Relaxed structures from a DFT study of these cases:
- C on O's site with added H near the interface of amorphous Al2O3 on amorphous InGaZnO4
- C on O's site near the interface of amorphous Al2O3 on amorphous InGaZnO4

They can include metastable forms and reference structures, such as a clean host or a free molecule. Learned potentials proposed many of the starting structures, and made any amorphous part.

A periodic cell (Al52CGa20HIn20O157Zn20, charge -1), relaxed in r2SCAN:
271
Lattice="11 0 0 0 11 0 0 0 25.6374" pbc="T T T"
O 7.581 9.474 0.224
O 0.295 9.917 0.243
Ga 8.294 3.763 0.319
In 2.564 3.947 0.475
Zn 6.956 0.255 0.667
Zn 3.563 0.537 0.675
O 5.7 7.189 0.672
Ga 5.689 5.297 1.078
O 8.941 5.345 1.111
In 3.56 7.494 1.101
O 1.379 7.712 1.145
In 9.42 9.086 1.063
O 5.855 3.221 1.173
In 10.928 6.144 1.178
O 3.834 5.372 1.302
O 3.087 2.212 1.614
O 9.084 2.669 1.601
O 3.354 9.792 1.558
O 0.408 0.974 1.742
Zn 10.991 2.897 1.652
Zn 1.478 9.635 1.857
O 0.912 4.492 2.193
O 5.828 0.287 2.322
O 8.809 10.604 2.448
Ga 5.81 2.111 2.577
O 9.676 7.548 2.557
O 6.369 5.542 2.862
Zn 8.436 5.828 2.99
Ga 10.384 0.285 3.095
O 4.24 7.68 3.115
Ga 2.843 2.027 3.408
Zn 8.853 2.86 3.506
O 0.432 9.732 3.524
In 4.278 9.861 3.455
O 7.164 2.06 3.841
O 1.091 6.734 3.78
O 4.593 2.659 3.887
Zn 4.963 4.676 3.974
Ga 1.335 4.873 3.988
Ga 10.764 7.992 4.006
O 2.902 0.339 4.055
In 7.377 10.898 4.127
O 1.622 2.985 4.332
O 9.34 4.533 4.251
In 6.008 7.3 4.286
Zn 2.899 7.129 4.425
O 6.037 9.36 4.389
O 10.092 1.455 4.481
O 3.19 5.165 4.587
O 7.912 6.855 4.964
Zn 1.652 10.277 5.079
O 3.007 8.903 5.2
O 8.778 10.014 5.417
Ga 5.708 2.393 5.512
O 6.156 4.209 5.499
Zn 0.131 2.88 5.657
O 10.634 8.078 5.813
O 6.508 0.812 5.942
O 0.818 4.835 5.899
In 8.25 4.945 5.955
O 4.997 6.86 6.096
In 2.769 3.998 6.394
In 9.738 0.491 6.472
O 4.161 2.314 6.626
In 8.636 8.204 6.583
O 0.735 10.687 6.715
Zn 0.234 6.445 6.753
O 9.731 2.567 7.043
In 3.881 8.362 7.02
O 1.486 2.436 7.16
Zn 5.636 5.455 7.342
Zn 2.787 0.947 7.384
O 9.339 6.239 7.375
O 1.725 7.572 7.564
O 6.972 8.762 7.701
O 4.03 10.441 7.705
In 6.263 10.79 7.727
O 7.378 4.34 7.755
Ga 0.736 9.171 7.8
O 3.997 4.57 7.968
O 8.427 0.365 8.134
In 8.061 2.496 8.51
Ga 4.513 2.822 8.537
O 10.042 8.968 8.586
O 6.065 1.808 8.676
In 0.22 2.98 8.795
Zn 8.422 5.474 9.029
O 4.284 8.133 9.042
O 6.068 6.081 9.235
O 1.823 9.614 9.263
O 3.214 1.608 9.357
Zn 2.195 7.492 9.537
O 9.392 3.768 9.623
O 10.996 1.104 9.703
In 6.447 8.124 9.662
Ga 3.906 9.855 9.726
O 5.873 10.275 9.812
O 1.656 3.925 9.921
In 9.366 10.889 9.972
Zn 1.704 0.347 10.062
Ga 10.011 7.869 10.14
O 8.355 7.041 10.233
O 4.712 3.537 10.317
Ga 4.759 5.374 10.32
O 0.471 6.849 10.377
Zn 6.123 1.135 10.588
O 8.068 1.458 10.592
O 3.189 6.358 10.734
Ga 2.981 2.976 10.872
O 9.784 9.351 11.298
In 1.319 5.286 11.569
In 9.145 2.873 11.677
C 3.493 9.529 11.651
O 2.19 1.365 11.762
Ga 4.253 7.628 11.917
O 5.418 5.955 12
Zn 7.482 6.343 11.988
O 6.151 8.355 11.952
H 2.93 0.808 12.088
O 10.961 3.653 12.173
O 5.215 1.295 12.259
O 2.9 4.063 12.383
O 8.146 4.585 12.392
Zn 5 10.354 12.602
O 10.065 1.135 12.8
Ga 0.85 1.342 13.117
Ga 9.833 8.931 13.105
Ga 2.292 9.197 13.162
Zn 4.292 4.938 13.343
O 8.412 7.705 13.311
O 0.58 8.294 13.407
O 3.301 7.323 13.465
O 0.702 5.58 13.647
Ga 5.915 2.145 13.688
O 7.774 2.254 13.811
Ga 6.769 8.425 13.758
Al 0.007 4.016 13.906
O 1.475 10.818 13.904
O 5.866 3.942 14.023
Al 7.77 4.116 14.049
O 6.332 10.2 14.072
O 1.008 2.647 14.36
Al 0.71 6.996 14.615
O 9.504 9.947 14.594
In 9.267 1.067 14.805
O 9.489 3.916 14.837
O 7.488 5.602 15.048
O 3.092 9.257 15.028
O 5.767 7.622 15.206
O 4.129 5.712 15.328
Al 3.655 7.536 15.259
O 5.319 1.474 15.359
O 10.262 7.239 15.589
Al 1.933 10.451 15.605
Al 6.196 10.956 15.664
Al 5.83 5.681 15.786
O 2 6.796 15.751
O 3.071 3.416 15.858
Al 8.702 6.493 16.014
Al 9.856 8.97 16.045
Al 1.399 2.547 16.12
Al 2.506 5.083 16.112
O 7.827 0.324 16.241
O 2.23 1.004 16.303
O 10.52 1.898 16.42
Al 4.597 2.769 16.419
O 0.709 4.286 16.395
O 8.221 8.229 16.369
O 0.48 9.678 16.377
Al 9.846 3.603 16.675
O 5.746 4.103 16.768
O 5.55 9.77 16.78
Al 6.522 8.211 16.909
O 8.075 2.832 17.223
O 8.937 5.168 17.2
O 3.983 7.702 17.275
O 6.628 6.385 17.371
Al 7.282 4.356 17.607
O 2.747 10.182 17.716
Al 7.91 1.182 17.785
Al 4.215 9.336 17.841
O 4.3 1.927 17.928
O 2.609 5.245 17.883
Al 2.636 1.05 18.149
O 1.537 2.548 18.105
Al 0.999 9.594 18.084
Al 2.77 6.916 18.328
O 10.288 3.501 18.528
Al 1.131 4.344 18.48
O 1.389 7.961 18.567
O 10.197 9.099 18.566
O 6.496 0.552 18.653
Al 10.896 1.809 18.714
O 6.751 8.516 18.698
O 9.331 0.828 18.768
O 0.864 0.201 18.863
O 0.103 5.768 18.852
Al 7.204 6.8 19.134
Al 9.458 5.055 19.214
O 7.467 4.745 19.329
Al 10.698 7.446 19.27
O 8.938 6.844 19.356
Al 5.121 1.521 19.475
O 4.568 9.362 19.636
Al 9.493 10.307 19.658
Al 6.395 9.98 19.782
O 3.345 0.898 19.9
O 3.47 6.782 19.954
O 1.845 4.278 20.296
O 5.959 6.404 20.35
O 0.437 1.908 20.497
O 5.994 2.81 20.455
O 8.002 10.181 20.512
Al 0.978 0.193 20.744
Al 6.161 4.636 20.772
Al 4.854 7.777 20.751
O 5.58 0.361 20.884
O 9.778 4.717 20.947
O 2.078 9.758 20.862
Al 2.942 5.479 21.012
O 0.121 7.477 21
Al 3.766 10.48 20.951
O 10.444 10.367 21.102
Al 1.31 3.043 21.444
O 6.211 8.785 21.469
O 4.373 4.582 21.609
Al 6.601 1.667 21.819
Al 0.071 5.786 21.808
Al 1.678 8.169 21.774
O 3.629 8.258 22.025
Al 7.599 9.624 22.138
O 1.846 6.282 22.15
O 8.271 2.346 22.252
O 7.191 4.862 22.297
Al 8.875 4.202 22.386
O 2.693 2.468 22.48
O 1.01 0.444 22.56
O 0.457 3.993 22.639
O 3.876 10.947 22.764
Al 4.144 3.385 22.899
Al 10.615 10.234 22.888
O 6.992 0.106 23.015
O 9.061 9.08 23.004
O 5.616 2.418 23.121
O 9.798 5.947 23.094
Al 2.478 0.873 23.308
O 0.765 8.839 23.284
O 5.027 6.43 23.617
Al 4.146 7.899 23.649
Al 6.583 5.757 23.709
Al 5.354 10.822 23.744
Al 9.281 7.464 23.77
Al 8.712 1.73 23.874
O 10.002 0.536 24.199
O 9.315 3.552 24.204
O 7.582 7.16 24.203
Al 0.099 3.949 24.328
O 5.361 9.119 24.261
O 4.057 3.483 24.67
O 2.827 8.027 24.779
O 2.158 0.559 24.971
Al 5.714 2.651 25.014
Al 1.048 8.388 25.024
O 6.692 4.604 25.094
O 5.202 0.817 25.22
O 7.506 1.957 25.177
O 0.983 5.165 25.221
O 10.261 7.668 25.242
Al 6.559 8.217 25.213
O 0.586 2.592 25.348
Al 0.452 0.752 25.509

A periodic cell (Al52CGa20HIn20O157Zn20, net moment 1 μB), relaxed in r2SCAN:
271
Lattice="11 0 0 0 11 0 0 0 25.6374" pbc="T T T"
O 7.584 9.482 0.224
Ga 8.292 3.771 0.331
O 0.291 9.925 0.255
In 2.568 3.951 0.49
Zn 6.96 0.26 0.67
Zn 3.561 0.537 0.677
O 5.698 7.191 0.666
Ga 5.692 5.302 1.088
O 8.95 5.351 1.117
In 3.561 7.498 1.099
O 1.382 7.72 1.144
In 9.42 9.088 1.072
O 5.87 3.225 1.181
In 10.938 6.148 1.181
O 3.838 5.377 1.315
O 3.095 2.21 1.618
O 9.088 2.671 1.604
O 3.361 9.79 1.557
Zn 10.993 2.901 1.661
O 0.417 0.98 1.754
Zn 1.486 9.641 1.863
O 0.925 4.491 2.193
O 5.838 0.288 2.327
O 8.819 10.606 2.458
Ga 5.818 2.113 2.584
O 9.681 7.549 2.562
O 6.375 5.542 2.874
Zn 8.445 5.83 2.994
Ga 10.393 0.288 3.106
O 4.253 7.678 3.115
Ga 2.847 2.021 3.412
Zn 8.857 2.857 3.51
O 0.44 9.732 3.53
In 4.294 9.858 3.453
O 1.094 6.724 3.774
O 7.168 2.066 3.85
O 4.596 2.661 3.891
Zn 4.967 4.674 3.979
Ga 1.347 4.865 3.992
Ga 10.776 7.99 4.006
O 2.915 0.332 4.053
In 7.387 10.899 4.129
O 1.625 2.98 4.336
O 9.35 4.529 4.256
In 6.013 7.298 4.302
Zn 2.9 7.125 4.406
O 6.051 9.355 4.393
O 10.1 1.454 4.496
O 3.198 5.162 4.607
O 7.921 6.851 4.976
Zn 1.67 10.261 5.072
O 3.016 8.886 5.204
O 8.787 10.014 5.431
Ga 5.692 2.384 5.519
O 6.146 4.204 5.528
Zn 0.134 2.885 5.664
O 10.659 8.083 5.816
O 6.502 0.806 5.934
O 0.829 4.835 5.905
In 8.264 4.945 5.955
O 5.007 6.838 6.118
In 2.776 3.998 6.414
In 9.76 0.483 6.482
O 4.139 2.303 6.627
In 8.656 8.201 6.584
Zn 0.252 6.447 6.749
O 0.78 10.697 6.728
In 3.875 8.323 7.027
O 9.742 2.554 7.066
O 1.485 2.449 7.174
Zn 5.643 5.391 7.318
Zn 2.727 0.901 7.394
O 9.361 6.236 7.382
O 1.741 7.567 7.584
O 6.966 8.746 7.682
O 4.04 10.401 7.676
In 6.278 10.776 7.705
O 7.409 4.336 7.763
Ga 0.75 9.17 7.8
O 4.004 4.535 8.038
O 8.431 0.345 8.135
In 8.066 2.484 8.503
Ga 4.466 2.737 8.546
O 6.064 1.795 8.647
O 10.05 8.937 8.556
In 0.226 2.933 8.81
Zn 8.464 5.455 9.02
O 4.255 8.136 9.091
O 6.04 6.05 9.226
O 3.231 1.472 9.33
O 1.827 9.608 9.28
Zn 2.187 7.517 9.568
In 6.409 8.095 9.607
O 0.004 1.056 9.695
O 9.405 3.756 9.664
Ga 3.907 9.912 9.654
O 5.868 10.261 9.806
O 1.651 3.851 9.982
In 9.35 10.903 9.992
Ga 10.004 7.847 10.102
Zn 1.689 0.266 10.238
Ga 4.72 5.263 10.222
O 8.33 7.035 10.22
O 4.661 3.436 10.351
O 0.466 6.824 10.384
Zn 6.096 1.143 10.556
O 8.032 1.47 10.561
O 3.206 6.332 10.737
Ga 2.961 2.837 10.955
O 9.784 9.327 11.257
In 1.276 5.225 11.562
C 3.407 9.699 11.626
In 9.053 2.872 11.698
O 2.135 1.359 11.756
Ga 4.317 7.347 11.94
O 5.442 5.795 11.973
Zn 7.503 6.317 11.958
O 5.929 8.337 11.955
O 5.265 1.325 12.256
O 10.938 3.539 12.309
O 2.847 4.038 12.427
O 8.164 4.602 12.426
Zn 4.917 10.447 12.597
O 9.994 1.031 12.688
Ga 0.662 1.767 12.704
Ga 9.799 8.969 13.061
O 8.322 7.78 13.216
Ga 2.317 9.135 13.163
Zn 4.327 4.739 13.34
O 3.28 7.395 13.415
O 0.568 8.363 13.422
O 0.571 5.621 13.55
H 2.3 0.473 13.661
Ga 5.979 2.097 13.704
Ga 6.686 8.442 13.733
O 7.824 2.245 13.775
O 1.589 10.866 13.922
O 5.903 3.894 14.076
Al 7.782 4.116 14.074
O 6.28 10.213 14.051
Al 0.067 4.05 14.154
O 0.907 2.481 14.351
Al 0.665 7.004 14.569
O 9.511 9.96 14.568
In 9.358 1.08 14.765
O 9.436 3.868 14.883
O 7.487 5.628 15.035
O 3.125 9.242 15.029
O 5.741 7.623 15.199
O 4.127 5.706 15.269
Al 3.662 7.523 15.255
O 5.336 1.466 15.368
O 10.229 7.242 15.559
O 1.992 6.789 15.66
Al 2.003 10.405 15.715
Al 6.214 10.948 15.665
O 3.082 3.409 15.799
Al 5.825 5.686 15.771
O 0.698 4.303 16.016
Al 2.48 5.073 16.047
Al 8.675 6.507 16.04
Al 9.85 8.979 16.008
Al 1.413 2.53 16.069
O 7.852 0.343 16.206
O 2.264 1.011 16.3
Al 4.604 2.775 16.404
O 8.216 8.257 16.361
O 0.474 9.677 16.364
O 10.527 1.901 16.491
Al 9.778 3.582 16.693
O 5.733 4.126 16.774
O 5.545 9.76 16.773
Al 6.527 8.219 16.912
O 8.933 5.175 17.208
O 8.06 2.844 17.252
O 3.961 7.671 17.263
O 6.646 6.396 17.357
Al 7.263 4.374 17.625
O 2.732 10.154 17.641
Al 7.907 1.175 17.769
O 2.516 5.236 17.824
Al 4.206 9.311 17.831
O 4.301 1.954 17.922
O 1.546 2.613 18.039
Al 2.639 1.079 18.139
Al 0.975 9.594 18.089
Al 2.747 6.892 18.325
O 10.326 3.538 18.496
O 6.491 0.548 18.63
Al 10.893 1.81 18.629
Al 1.164 4.332 18.642
O 1.382 7.959 18.553
O 10.207 9.119 18.591
O 6.743 8.516 18.697
O 0.897 0.231 18.814
O 9.33 0.835 18.757
O 0.122 5.77 18.896
Al 7.205 6.808 19.146
Al 9.459 5.072 19.221
O 7.471 4.766 19.338
O 8.944 6.86 19.341
Al 10.701 7.46 19.288
Al 5.129 1.531 19.464
O 4.546 9.358 19.618
Al 9.477 10.326 19.666
Al 6.381 9.981 19.783
O 3.34 0.901 19.872
O 3.462 6.752 19.939
O 1.886 4.26 20.34
O 5.95 6.407 20.348
O 0.459 1.94 20.433
O 6 2.816 20.451
O 7.989 10.192 20.51
Al 0.98 0.224 20.717
Al 4.842 7.777 20.743
Al 6.159 4.641 20.79
O 2.068 9.776 20.845
O 5.566 0.366 20.865
O 9.778 4.724 20.948
Al 3.761 10.492 20.941
O 0.114 7.497 21.013
Al 2.956 5.491 21.06
O 10.445 10.405 21.09
O 6.198 8.795 21.447
Al 1.303 3.017 21.479
O 4.385 4.587 21.629
Al 6.603 1.669 21.824
Al 0.061 5.801 21.824
Al 1.668 8.194 21.784
O 3.615 8.254 22.013
Al 7.588 9.626 22.137
O 1.832 6.293 22.16
O 8.274 2.352 22.257
O 7.193 4.871 22.303
Al 8.876 4.211 22.397
O 1.009 0.499 22.529
O 2.703 2.476 22.495
O 0.442 3.991 22.645
O 3.87 10.947 22.753
Al 4.153 3.39 22.918
Al 10.614 10.266 22.879
O 6.973 0.107 22.999
O 9.061 9.093 22.989
O 5.62 2.42 23.124
O 9.786 5.96 23.093
Al 2.477 0.875 23.31
O 0.773 8.884 23.284
O 5.024 6.438 23.6
Al 4.141 7.905 23.645
Al 6.581 5.767 23.716
Al 5.346 10.829 23.746
Al 9.275 7.481 23.772
Al 8.723 1.749 23.883
O 10.01 0.547 24.193
O 9.317 3.562 24.213
O 7.576 7.176 24.198
Al 0.103 3.947 24.341
O 5.359 9.123 24.253
O 4.066 3.489 24.685
O 2.822 8.034 24.771
O 2.154 0.548 24.967
Al 5.719 2.653 25.024
Al 1.046 8.406 25.026
O 6.695 4.614 25.1
O 5.199 0.82 25.221
O 7.509 1.958 25.179
O 0.989 5.166 25.223
O 10.265 7.679 25.235
Al 6.556 8.229 25.217
O 0.59 2.59 25.355
Al 0.454 0.755 25.523

A periodic cell (Al52CGa20HIn20O157Zn20, net moment 1 μB), relaxed in r2SCAN:
271
Lattice="11 0 0 0 11 0 0 0 25.6374" pbc="T T T"
O 7.58 9.48 0.226
O 0.288 9.921 0.25
Ga 8.298 3.767 0.324
In 2.572 3.952 0.49
Zn 6.958 0.257 0.679
Zn 3.561 0.538 0.684
O 5.704 7.188 0.668
Ga 5.695 5.301 1.086
O 8.956 5.346 1.112
In 3.571 7.503 1.095
O 1.386 7.718 1.146
In 9.417 9.088 1.064
O 5.859 3.229 1.179
In 10.941 6.146 1.183
O 3.84 5.379 1.321
O 3.092 2.211 1.628
O 9.094 2.672 1.604
O 3.357 9.797 1.577
O 0.416 0.977 1.748
Zn 10.997 2.9 1.652
Zn 1.48 9.641 1.85
O 0.929 4.485 2.194
O 5.832 0.287 2.341
O 8.802 10.608 2.453
Ga 5.812 2.117 2.579
O 9.661 7.549 2.557
O 6.385 5.548 2.874
Zn 8.444 5.827 2.983
Ga 10.376 0.299 3.09
O 4.275 7.68 3.109
Ga 2.849 2.029 3.422
Zn 8.859 2.877 3.506
O 0.413 9.731 3.504
In 4.287 9.863 3.471
O 7.171 2.083 3.83
O 1.068 6.721 3.761
O 4.598 2.676 3.891
Zn 4.974 4.686 3.975
Ga 1.343 4.868 3.989
Ga 10.753 7.992 3.997
O 2.923 0.351 4.096
In 7.379 10.912 4.125
O 9.354 4.548 4.259
In 6.021 7.306 4.306
O 1.631 2.991 4.351
Zn 2.886 7.121 4.353
O 6.039 9.368 4.434
O 10.101 1.468 4.481
O 3.201 5.173 4.597
O 7.922 6.868 4.998
Zn 1.635 10.237 5.026
O 2.98 8.866 5.158
Ga 5.699 2.408 5.513
O 6.154 4.22 5.534
O 8.772 10.042 5.45
Zn 0.133 2.913 5.658
O 10.653 8.115 5.806
O 6.545 0.859 5.929
O 0.841 4.862 5.911
In 8.273 4.954 5.968
O 5.018 6.83 6.128
In 2.788 4.024 6.412
In 9.748 0.537 6.472
O 4.134 2.317 6.61
In 8.648 8.224 6.591
Zn 0.255 6.481 6.731
O 0.779 10.737 6.681
O 9.701 2.632 7.013
In 3.891 8.336 6.976
Zn 2.737 0.886 7.199
O 1.49 2.487 7.188
Zn 5.636 5.385 7.343
O 9.378 6.267 7.385
O 4.123 10.399 7.446
O 1.734 7.611 7.565
O 6.975 8.765 7.729
In 6.307 10.801 7.674
O 7.399 4.399 7.79
Ga 0.75 9.22 7.778
O 8.406 0.392 8.114
O 4.003 4.502 8.069
In 8.072 2.532 8.516
Ga 4.412 2.683 8.567
O 10.054 8.991 8.555
O 6.069 1.848 8.659
In 0.21 3.059 8.776
Zn 8.486 5.5 9.024
O 4.164 8.281 9.087
O 3.32 1.187 9.183
O 1.839 9.761 9.201
O 5.944 6.095 9.25
O 10.878 1.138 9.518
Zn 2.242 7.497 9.493
Ga 3.861 10.165 9.457
O 9.412 3.81 9.645
In 6.303 8.134 9.625
O 5.809 10.327 9.796
Zn 1.583 0.518 10.021
O 1.679 3.883 9.981
In 9.325 10.893 9.95
Ga 9.988 7.878 10.089
O 8.307 7.064 10.219
Ga 4.685 5.224 10.251
O 0.486 6.891 10.342
O 4.539 3.378 10.386
Zn 6.126 1.209 10.562
O 8.067 1.487 10.576
O 3.207 6.355 10.746
Ga 2.865 2.952 11.149
H 2.27 9.459 11.112
O 9.786 9.351 11.257
In 1.192 5.287 11.573
C 3.226 9.712 11.587
O 2.1 1.373 11.658
In 9.191 2.821 11.718
O 5.461 5.798 11.991
Zn 7.565 6.258 11.96
Ga 4.299 7.286 11.999
O 5.794 8.443 11.993
O 5.243 1.224 12.242
O 10.944 3.673 12.257
O 8.126 4.514 12.393
Zn 4.931 10.335 12.42
O 2.828 4.183 12.505
O 10.109 1.056 12.764
Ga 0.925 1.275 13.048
Ga 9.807 8.951 13.064
O 8.282 7.776 13.168
Ga 2.315 9.215 13.339
Zn 4.348 4.745 13.432
O 0.562 8.314 13.398
O 3.279 7.463 13.462
O 0.616 5.62 13.614
Ga 5.964 2.007 13.696
O 7.809 2.177 13.774
Ga 6.674 8.443 13.758
O 5.893 3.809 14.045
Al 0.065 4.01 14.043
O 1.48 10.791 13.988
Al 7.764 4.058 14.057
O 6.222 10.198 14.053
O 1.001 2.539 14.334
Al 0.664 7.006 14.604
O 9.469 9.927 14.564
In 9.328 1.059 14.786
O 9.447 3.839 14.841
O 7.465 5.596 15.019
O 3.119 9.266 15.123
O 5.74 7.626 15.223
O 4.133 5.717 15.287
Al 3.66 7.537 15.312
O 5.324 1.448 15.386
O 10.212 7.238 15.563
O 1.991 6.8 15.702
Al 1.943 10.457 15.703
Al 6.187 10.928 15.671
O 3.087 3.426 15.825
Al 5.828 5.706 15.815
Al 8.658 6.49 16.028
Al 9.834 8.973 16.017
Al 1.416 2.543 16.081
O 0.677 4.289 16.089
Al 2.455 5.075 16.069
O 7.833 0.302 16.219
O 2.26 1.027 16.334
Al 4.604 2.77 16.415
O 8.203 8.243 16.36
O 0.445 9.679 16.399
O 10.538 1.888 16.463
Al 9.826 3.59 16.66
O 5.742 4.122 16.773
O 5.536 9.754 16.801
Al 6.528 8.228 16.939
O 8.071 2.814 17.226
O 8.927 5.157 17.187
O 3.96 7.673 17.287
O 6.645 6.403 17.365
Al 7.282 4.331 17.619
O 2.718 10.17 17.697
Al 7.902 1.157 17.769
O 2.525 5.236 17.844
Al 4.186 9.32 17.846
O 4.3 1.958 17.939
O 1.539 2.605 18.071
Al 0.968 9.593 18.113
Al 2.635 1.078 18.161
Al 2.741 6.892 18.342
O 10.311 3.526 18.497
O 6.488 0.544 18.645
Al 1.159 4.329 18.634
O 1.377 7.955 18.571
O 10.198 9.108 18.621
Al 10.887 1.809 18.654
O 6.758 8.513 18.718
O 0.874 0.229 18.844
O 9.324 0.829 18.762
O 0.116 5.761 18.895
Al 7.207 6.796 19.148
Al 9.459 5.054 19.223
O 7.471 4.746 19.33
O 8.942 6.839 19.345
Al 10.694 7.449 19.296
Al 5.125 1.526 19.477
O 4.552 9.354 19.632
Al 9.475 10.325 19.681
Al 6.383 9.98 19.794
O 3.339 0.902 19.895
O 3.465 6.753 19.953
O 1.88 4.264 20.345
O 5.954 6.398 20.35
O 0.445 1.939 20.46
O 5.998 2.809 20.462
O 7.987 10.198 20.527
Al 0.972 0.221 20.735
Al 4.849 7.774 20.75
Al 6.16 4.632 20.788
O 5.567 0.36 20.881
O 2.062 9.773 20.857
O 9.778 4.713 20.953
O 0.111 7.484 21.022
Al 3.757 10.483 20.953
Al 2.956 5.488 21.066
O 10.438 10.403 21.11
Al 1.306 3.02 21.482
O 6.203 8.785 21.464
O 4.385 4.582 21.634
Al 6.603 1.662 21.828
Al 0.064 5.791 21.829
Al 1.666 8.187 21.787
O 3.617 8.259 22.017
Al 7.59 9.623 22.149
O 1.837 6.293 22.17
O 8.271 2.347 22.262
O 7.192 4.865 22.304
Al 8.874 4.203 22.398
O 1.007 0.488 22.549
O 2.701 2.471 22.502
O 0.452 3.995 22.65
O 3.871 10.943 22.766
Al 4.152 3.383 22.92
Al 10.612 10.258 22.892
O 6.981 0.106 23.016
O 9.061 9.087 23.004
O 5.618 2.411 23.132
O 9.788 5.949 23.101
Al 2.478 0.872 23.318
O 0.77 8.872 23.289
O 5.026 6.44 23.607
Al 4.144 7.909 23.645
Al 6.582 5.764 23.715
Al 9.278 7.471 23.774
Al 5.348 10.83 23.753
Al 8.715 1.738 23.885
O 10.005 0.543 24.204
O 9.319 3.554 24.214
O 7.579 7.17 24.202
Al 0.103 3.95 24.342
O 5.359 9.124 24.261
O 4.066 3.488 24.687
O 2.827 8.038 24.776
O 2.156 0.546 24.977
Al 5.719 2.652 25.026
Al 1.047 8.398 25.026
O 6.698 4.612 25.1
O 5.202 0.819 25.233
O 7.508 1.959 25.187
O 0.991 5.166 25.227
O 10.267 7.671 25.24
Al 6.558 8.224 25.214
O 0.595 2.59 25.352
Al 0.453 0.754 25.517
